| Crystal | Case | Theory | Remark | Initial-state gallium 1s core-electron binding energy minus its mean value in the film without defects [eV] | Change in the atom's initial-state Ga 1s binding energy on introducing the defect [eV] |
|---|---|---|---|---|---|
| amorphous InGaZnO4 of low density (4.75 g/cm³) | Ga atom (bonded to 4 O; 2.82 Å from the defect) at an O vacancy (charge +2; the missing O was bonded to 2 In and 1 Ga; nearest metals Ga at 2.0 Å, In at 2.4 Å, Zn at 2.8 Å, Ga at 2.8 Å and In at 2.8 Å) | r2SCAN | not checked against measurements; a learned potential made the glass; includes a lasting rearrangement of the glass; without the cell's charged background, about 0.2 eV higher per unit of positive charge; with the core hole its sign may differ | 0.60 | 0.21 |